First-principles data

Formula & Space group & measured & Theory & Result \\
\hline
Al4 Ba3 Ge4 & Immm, No. 71 & - & DFT-r2SCAN & density ρ 4.76 g/cm³; cohesive energy 3.71 eV per atom; electronic density of states at the Fermi level N(E$_F$) 0.378 per eV per atom \\
CuO (copper monoxide) & P4$_2$/mmc, No. 131 & CuO (C2/c): cohesive energy 741 kJ/mol (heats of formation); CuO (monoclinic, C2/c): density 6.4 g/cm³ (298 K) & DFT-r2SCAN & density ρ 6.14 g/cm³; ΔE vs. competing phases 9 meV per atom; cohesive energy 4.13 eV per atom \\
La7 Pd3 & P6$_3$mc, No. 186 & - & DFT-r2SCAN & density ρ 6.96 g/cm³; ΔE vs. competing phases -16 meV per atom; cohesive energy 4.52 eV per atom; electronic density of states at the Fermi level N(E$_F$) 1.04 per eV per atom \\
Ba1 La2 O4 & Pnma, No. 62 & - & DFT-r2SCAN & density ρ 6.34 g/cm³; ΔE vs. competing phases -13 meV per atom; cohesive energy 6.47 eV per atom \\